Compound  Space group  System  Functional  Result
lanthanum platinum indium germanide La$_{3}$Pt$_{4}$In$_{2}$Ge$_{2}$  #164  -  DFT (r2SCAN)  DOS at the Fermi level (SOC included) 0.43 per eV per atom
intermetallic SnBi$_{3}$  #25  -  r2SCAN+rVV10  unscreened plasma energy of the conduction electrons 6.21 eV; minimum principal-axis bare plasma energy ħω_p,min 4.28 eV; first (lowest) plasmon energy 4.95 eV; width Δ(ħω) of the transparency band above the plasmon 0.00 eV; −ε′/ε″ (633 nm) 1.2; fraction of incident sunlight absorbed by an opaque specimen 18 %
RbTl$_{2}$GeS$_{3}$  #12  -  r2SCAN+rVV10  average volume per atom 28.7 A^3/atom
intermetallic CrAg$_{3}$Au$_{12}$  #123  -  DFT (r2SCAN)  abs(m$_{spin}$) on Cr (SOC) 3.85 Bohr magnetons; total spin magnetization with SOC 4.39 μB per formula unit
C5H5AgClN3O3  P21212  -  r2SCAN + spin-orbit coupling  hole-band spin splitting 11 meV; linear spin-splitting coefficient for holes 0.06 eV Å; spin splitting Δ$_{CB}$ 2 meV
LaSbO$_{4}$  #15  -  DFT (r2SCAN)  hole effective mass at 10° from the a axis 1.4 mₑ; effective mass of holes at 10° to the ab-plane normal 4.4 mₑ; hole effective mass along [010] 17 mₑ
Co$_{2}$TeO$_{6}$  #136  -  r2SCAN+U  bulk elastic modulus 244 GPa
intermetallic AgAu$_{7}$In$_{2}$Bi$_{2}$  #12  -  DFT (r2SCAN)  ΔE$_{f}$ -0.04 eV atom⁻¹
Ba2RhSbO6  Fm-3m  -  DFT (r2SCAN)  electric field gradient V$_{zz}$ at Ba 0.00 ×10²¹ V/m²; electric field gradient V$_{zz}$ at Rh 0.00 ×10²¹ V/m²; electric field gradient V$_{zz}$ at Sb 0.00 ×10²¹ V/m²; electric field gradient V$_{zz}$ at O 15.1 ×10²¹ V/m²; EFG asymmetry (O) 0.00; unsigned quadrupole coupling constant (QCC) of O 9.37 MHz
ErIr3B2  P6/mmm  193Ir Mössbauer spectrum  DFT (r2SCAN)  Ir isomer shift relative to Ir metal 0.02 mm/s
intermetallic CaPt$_{2}$  #194  -  DFT (r2SCAN)  smallest platinum–platinum separation d$_{min}$ 2.66 angstrom; Ca–Pt nearest-neighbor distance 3.16 angstrom
SrNdCuS3  Pnma  -  DFT (r2SCAN)  elastic modulus c$_{11}$ 118 GPa; elastic modulus c$_{12}$ 26.1 GPa; elastic modulus c$_{13}$ 39.4 GPa; elastic modulus c$_{22}$ 130 GPa; elastic modulus c$_{23}$ 34.1 GPa; elastic modulus c$_{33}$ 68.0 GPa
MnPd14Bi  P4/mmm  -  DFT (r2SCAN)  number of 6p electrons per bismuth atom in filled states 2.9; occupied Bi 6p band centre relative to E$_{F}$ -4.75 eV
yttrium bismuth sulfide YBiS$_{3}$  #11  -  r2SCAN+rVV10  elastic modulus c$_{11}$ 94.9 GPa; elastic modulus c$_{12}$ 31.1 GPa; elastic modulus c$_{13}$ 27.6 GPa; elastic modulus c$_{22}$ 97.4 GPa; elastic modulus c$_{23}$ 21.7 GPa; elastic modulus c$_{33}$ 29.1 GPa
intermetallic Sc$_{2}$CoCu  #123  -  DFT (r2SCAN)  ρλ product along the least favorable axis 25.7 ×10⁻¹⁶ Ω m²
intermetallic Y$_{5}$Mg$_{4}$Hf  #123  -  DFT (r2SCAN)  magnetic polarization J 0.031 T; Fermi-level spin polarization 14 %